Computed values

Task: estimate the r²SCAN + spin-orbit coupling result for holes in the valence band of tungsten digermanide [I4/mmm] (remark: The undoped crystal's own electrons and holes change the coefficient by 10 μV/K or more up to 10²¹ per cm³ at 300 K, up to 10²¹ at 600 K and up to 10²¹ at 900 K, and the second set's often at heavier doping and lower temperature too. Those values, of which some even have their sign reversed, hang on the overlap, and on giving electrons and holes the same relaxation time. HSE06 gives these bands no gap).
Answer: Seebeck coefficient α for a doping density of 1e+18/cm³ at 900 K -18 uV/K, Seebeck coefficient α for a doping density of 1e+19/cm³ at 900 K -18 uV/K, Seebeck coefficient α for a doping density of 1e+20/cm³ at 900 K -16 uV/K and Seebeck coefficient α for a doping density of 1e+21/cm³ at 900 K 3 uV/K

Task: estimate the r²SCAN + spin-orbit coupling result for electrons in the conduction band of lanthanum copper oxyselenide [P4/nmm].
Answer: Seebeck coefficient α for a doping density of 1e+18/cm³ at 900 K -613 uV/K, Seebeck coefficient α for a doping density of 1e+19/cm³ at 900 K -416 uV/K, Seebeck coefficient α for a doping density of 1e+20/cm³ at 900 K -226 uV/K and Seebeck coefficient α for a doping density of 1e+21/cm³ at 900 K -107 uV/K

Task: estimate the HSE06 + spin-orbit coupling result for electrons in the conduction band of BiGa₂S₄ [P4/nnc].
Answer: Seebeck coefficient α for a doping density of 1e+18/cm³ at 900 K -711 uV/K, Seebeck coefficient α for a doping density of 1e+19/cm³ at 900 K -513 uV/K, Seebeck coefficient α for a doping density of 1e+20/cm³ at 900 K -313 uV/K and Seebeck coefficient α for a doping density of 1e+21/cm³ at 900 K -102 uV/K

Q: What does HSE06 + spin-orbit coupling give for electrons in the conduction band of ZnPdF₆ [R-3]?
A: The Seebeck coefficient α for a doping density of 1e+18/cm³ at 900 K is -843 uV/K, the Seebeck coefficient α for a doping density of 1e+19/cm³ at 900 K is -644 uV/K, the Seebeck coefficient α for a doping density of 1e+20/cm³ at 900 K is -446 uV/K and the Seebeck coefficient α for a doping density of 1e+21/cm³ at 900 K is -249 uV/K.

Q: What does HSE06 + spin-orbit coupling give for holes in the valence band of KYS₂ [R-3m]?
A: The Seebeck coefficient α for a doping density of 1e+18/cm³ at 900 K is 713 uV/K, the Seebeck coefficient α for a doping density of 1e+19/cm³ at 900 K is 516 uV/K, the Seebeck coefficient α for a doping density of 1e+20/cm³ at 900 K is 322 uV/K and the Seebeck coefficient α for a doping density of 1e+21/cm³ at 900 K is 156 uV/K.

Task: estimate the HSE06 + spin-orbit coupling result for electrons in the conduction band of indium nitride.
Answer: Seebeck coefficient α for a doping density of 1e+18/cm³ at 900 K -287 uV/K and Seebeck coefficient α for a doping density of 1e+19/cm³ at 900 K -144 uV/K

Task: estimate the HSE06 + spin-orbit coupling result for holes in the valence band of BaMg₂(AsO₄)₂ [R-3].
Answer: Seebeck coefficient α for a doping density of 1e+18/cm³ at 900 K 825 uV/K, Seebeck coefficient α for a doping density of 1e+19/cm³ at 900 K 627 uV/K, Seebeck coefficient α for a doping density of 1e+20/cm³ at 900 K 429 uV/K and Seebeck coefficient α for a doping density of 1e+21/cm³ at 900 K 233 uV/K

Task: estimate the HSE06 + spin-orbit coupling result for holes in CsCu3O2 [P-3m1].
Answer: Seebeck coefficient α for a doping density of 1e+18/cm³ at 900 K 747 uV/K, Seebeck coefficient α for a doping density of 1e+19/cm³ at 900 K 548 uV/K, Seebeck coefficient α for a doping density of 1e+20/cm³ at 900 K 352 uV/K and Seebeck coefficient α for a doping density of 1e+21/cm³ at 900 K 166 uV/K

Q: What does HSE06 + spin-orbit coupling give for holes in the valence band of In₃GaO₆ [R-3]?
A: The Seebeck coefficient α for a doping density of 1e+18/cm³ at 900 K is 854 uV/K, the Seebeck coefficient α for a doping density of 1e+19/cm³ at 900 K is 656 uV/K, the Seebeck coefficient α for a doping density of 1e+20/cm³ at 900 K is 457 uV/K and the Seebeck coefficient α for a doping density of 1e+21/cm³ at 900 K is 259 uV/K.

Task: estimate the HSE06 + spin-orbit coupling result for electrons in Sr4Ta2O9 [P63/m].
Answer: Seebeck coefficient α for a doping density of 1e+18/cm³ at 900 K -645 uV/K, Seebeck coefficient α for a doping density of 1e+19/cm³ at 900 K -447 uV/K, Seebeck coefficient α for a doping density of 1e+20/cm³ at 900 K -256 uV/K and Seebeck coefficient α for a doping density of 1e+21/cm³ at 900 K -100 uV/K

Task: estimate the HSE06 + spin-orbit coupling result for holes in the valence band of calcium cyanate [R3c].
Answer: Seebeck coefficient α for a doping density of 1e+18/cm³ at 900 K 806 uV/K, Seebeck coefficient α for a doping density of 1e+19/cm³ at 900 K 607 uV/K, Seebeck coefficient α for a doping density of 1e+20/cm³ at 900 K 408 uV/K and Seebeck coefficient α for a doping density of 1e+21/cm³ at 900 K 205 uV/K

Task: estimate the r²SCAN + spin-orbit coupling result for holes in the valence band of Ba₂SnS₄ [P2₁/c].
Answer: Seebeck coefficient α for a doping density of 1e+18/cm³ at 900 K 741 uV/K, Seebeck coefficient α for a doping density of 1e+19/cm³ at 900 K 542 uV/K, Seebeck coefficient α for a doping density of 1e+20/cm³ at 900 K 343 uV/K and Seebeck coefficient α for a doping density of 1e+21/cm³ at 900 K 137 uV/K

Task: estimate the HSE06 + spin-orbit coupling result for holes in the valence band of YHfF₇ [P2₁] (remark: The holes are so heavy that they may hop rather than move in bands, which the calculation assumes).
Answer: Seebeck coefficient α for a doping density of 1e+18/cm³ at 900 K 847 uV/K, Seebeck coefficient α for a doping density of 1e+19/cm³ at 900 K 649 uV/K, Seebeck coefficient α for a doping density of 1e+20/cm³ at 900 K 451 uV/K and Seebeck coefficient α for a doping density of 1e+21/cm³ at 900 K 255 uV/K

Q: What does r²SCAN + spin-orbit coupling give for electrons in the conduction band of BaCaMgSb₂ [Cmc2₁] (remark: The undoped crystal's own electrons and holes change the coefficient by 10 μV/K or more up to 10¹⁸ per cm³ at 600 K and up to 10¹⁹ at 900 K, and the second set's often at heavier doping and lower temperature too. Those values hang on the gap, and on giving electrons and holes the same relaxation time. r2SCAN usually makes a gap too narrow. HSE06 gives these bands a gap of 0.64 eV)?
A: The Seebeck coefficient α for a doping density of 1e+18/cm³ at 900 K is -173 uV/K, the Seebeck coefficient α for a doping density of 1e+19/cm³ at 900 K is -318 uV/K, the Seebeck coefficient α for a doping density of 1e+20/cm³ at 900 K is -162 uV/K and the Seebeck coefficient α for a doping density of 1e+21/cm³ at 900 K is -73 uV/K.

Q: What does r²SCAN + spin-orbit coupling give for holes in the valence band of barium magnesium carbonate [R-3c]?
A: The Seebeck coefficient α for a doping density of 1e+18/cm³ at 900 K is 775 uV/K, the Seebeck coefficient α for a doping density of 1e+19/cm³ at 900 K is 576 uV/K, the Seebeck coefficient α for a doping density of 1e+20/cm³ at 900 K is 379 uV/K and the Seebeck coefficient α for a doping density of 1e+21/cm³ at 900 K is 191 uV/K.

Task: estimate the r²SCAN + spin-orbit coupling result for electrons in the conduction band of Ca₅Si₃ [I4/mcm] (remark: The undoped crystal's own electrons and holes change the coefficient by 10 μV/K or more up to 10²⁰ per cm³ at 300 K, up to 10²⁰ at 600 K and up to 10²¹ at 900 K, and the second set's often at heavier doping and lower temperature too. Those values, of which some even have their sign reversed, hang on the overlap, and on giving electrons and holes the same relaxation time. r2SCAN can close a real gap. HSE06 gives these bands no gap).
Answer: Seebeck coefficient α for a doping density of 1e+18/cm³ at 900 K -33 uV/K, Seebeck coefficient α for a doping density of 1e+19/cm³ at 900 K -33 uV/K, Seebeck coefficient α for a doping density of 1e+20/cm³ at 900 K -38 uV/K and Seebeck coefficient α for a doping density of 1e+21/cm³ at 900 K -59 uV/K